{"compound": "Pt2GaSn", "space_group": "Fdd2", "method": "optB88-vdW", "remark": "doubtful: it includes the strain energy of another functional's geometry", "formation energy [eV per atom]": -0.46}